First-principles data

When Cu substituting for Ga in V2GaC in P63/mmc (1 in 8) is calculated with MACE-MPA-0 (machine-learned potential), the ΔE_sub is 1.0 eV.
We ran BEEF-vdW on HfTiNbN3 in P3m1 and found that its N(E) within ~0.2 eV of EF is 0.394 states/eV per atom.
When CsBH4 in F-43m is calculated with DFT (PBEsol), the average volume per atom is 16 Å^3/atom.
When the (110) facet of RuCoNi in I4mm (slab thickness = 10.8 Å) is calculated with r2SCAN+rVV10, the magnetic moment is 1.3 Bohr magnetons per atom.
We ran HISS on the (010) facet of Ru3Co2Ni2 in Cm (slab thickness = 6.4 Å) (remark: doubtful: the run may have ended in a false, metastable or unconverged electronic or spin state) and found that its electron work function is 4.1 eV.
When NiBi2O6 in P42/mnm is calculated with r2SCAN meta-GGA (remark: doubtful), the average volume per atom is 13 Å^3/atom.
When Mn4Ni5PdCu2 in I4mm is calculated with DFT (PBEsol), the magnetic moment is 1.5 Bohr magnetons per atom.
We ran DFT (PBEsol) on lead at the titanium position in TiNb3S6 in P6322 (site fraction 1/4) and found that its cell parameter a is 5.722 Å, its c lattice constant is 12.92 Å, its mean dopant–neighbour distance over the 6 closest atoms is 2.897 Å and its change in cell volume per atom is 5.096 %.
We ran r2SCAN meta-GGA on the (010) facet of Au2Ag7Ga2 in C2/m (slab thickness = 12.0 Å) and found that its computed energy gap is 0.0 eV.
When a (10-10) film of AuPd2InSn2 (about 12 Å thick (on the ordered crystal's own axes)) is calculated with DFT (PBEsol), the cell parameter a is 4.584 Å, the b lattice parameter is 6.385 Å, the mean distance to the closest neighbouring atom is 2.730 Å and the thickness excluding van der Waals radii is 10.20 Å.
When a neutral oxygen-site vacancy (site 2 of 4) in ZrVSi2O7 in C2 (simulation box of 33 atoms) is calculated with PBEsol+DMFT, the largest screened d-shell local moment in the paramagnetic phase is 2.941 μB and the largest unscreened (instantaneous) d-shell local moment is 3.013 μB.
When the (010) surface of Pb6Se5Te in C2/m (6.5 Å film) is calculated with DFT-LDA (remark: doubtful: it includes the strain energy of another functional's geometry), the γ_surf is 0.7 J m⁻².
When Sn substituting for In (site 4 of 6) in In3GaSe2S2 in P3m1 (1 in 18) is calculated with r2SCAN+D3(BJ) (remark: doubtful), the net spin magnetic moment per cell is 0.334 μB and the max. atomic spin moment ms is 0.049 μB.
We ran MACE-MPA-0 (machine-learned potential) on nickel at the rhodium position in IrRh2Co4 in C2/m (site fraction 1/10) and found that its ΔE_sub is -0.1 eV.
We ran r2SCAN meta-GGA on silver at the palladium position in RaPdO3 in P63mc (site fraction 1/6) and found that its cell parameter a is 5.865 Å, its c lattice constant is 5.341 Å, its mean dopant–neighbour distance over the 6 closest atoms is 2.106 Å and its change in cell volume per atom is 0.329 %.
When a (110)-oriented slab of Sc3GaO (~13 Å thick, indexed on the ordered crystal's axes, outermost Sc replaced by In) is calculated with DFT (PBEsol), the electron work function is 4.0 eV.
We ran DFT (PBEsol) on the (10-10) surface of Sc2Ir3Ga in P-3m1 (3.8 Å film) (remark: doubtful) and found that its N(E) within ~0.2 eV of EF is 0.382 states/eV per atom.
When a neutral Ti vacancy in Hf3TiC4 in Pmmm (32-atom cell, from the pure elements) is calculated with DFT (PBEsol), the ΔEf is 8.9 eV.
We ran AM05 on silicon at the phosphorus position in Ba4Au2AsP in P2/m (site fraction 1/4) and found that its net spin magnetic moment per cell is 1 μB and its max. atomic spin moment ms is 0.698 μB.
We ran DFT (PBEsol) on a neutral chlorine-site vacancy in vacancy-ordered double perovskite K2TiCl6 in Fm-3m (36-atom host supercell, chemical potentials taken from the elemental phases) and found that its ΔEf is 2.0 eV.
We ran r2SCAN+rVV10 on a neutral silicon-site vacancy in La2Ni2GeSi in P-6m2 (24-atom host supercell, chemical potentials taken from the elemental phases) (remark: doubtful: it includes the strain energy of another functional's geometry) and found that its ΔEf is 2.8 eV.
We ran r2SCAN+D3(BJ) on W substituting for Ti (site 1 of 3) in NbTi5C6 in P-3m1 (1 in 20) (remark: doubtful: it includes the strain energy of another functional's geometry) and found that its ΔE_sub is 1.4 eV.
We ran HSEsol on a free-standing 2D crystal of Bi2SSeI2 in Pm (1-layer) and found that its computed energy gap is 2.2 eV.
When Mg4TeS3 in Amm2 is calculated with DFT (PBEsol), the conduction-band effective mass is 0.25 mₑ.
We ran r2SCAN meta-GGA on a neutral La interstitial in La2Zn2In in P4/mbm (30-atom cell, from the pure elements) and found that its ΔEf is 2.0 eV.
When lead at the germanium position (site 3 of 3) in Sr4SiGe3 in Pmm2 (site fraction 1/12) is calculated with r2SCAN+SOC (remark: doubtful: it includes the strain energy of another functional's geometry), the ΔE_sub is 0.2 eV.
We ran AM05 on strontium at the cesium position in Cs2KNiF6 in Fm-3m (site fraction 1/8) (remark: doubtful: it includes the strain energy of another functional's geometry) and found that its ΔE_sub is -3.4 eV.
When osmium at the iron position (next to 4 Fe and 4 Si) in gupeiite (Fe3Si) (site fraction 1/24) is calculated with DFT (PBEsol), the N(E) within ~0.4 eV of EF is 0.888 states/eV per atom, the spin polarization around the Fermi energy is 18.16 %, the net spin magnetic moment per cell is 37.13 μB and the max. atomic spin moment ms is 2.514 μB.
We ran r2SCAN meta-GGA on MgNiO3 in R-3 and found that its average volume per atom is 9 Å^3/atom.
When a (110)-oriented slab of InGaBi2 (~13 Å thick, indexed on the ordered crystal's axes, outermost Bi replaced by P) is calculated with HSE06 hybrid DFT, the electron work function is 4.2 eV.
We ran r2SCAN meta-GGA on copper at the zinc position in Sc4Co3Zn in P4/mmm (site fraction 1/4) and found that its ΔE_sub is 0.3 eV.
We ran r2SCAN meta-GGA on Zn substituting for Au (14-fold site) in Mg4Au3As in R-3m (1 in 12) and found that its cell parameter a is 4.610 Å, its c lattice constant is 23.76 Å, its mean dopant–neighbour distance over the 14 closest atoms is 3.078 Å and its change in cell volume per atom is 0.811 %.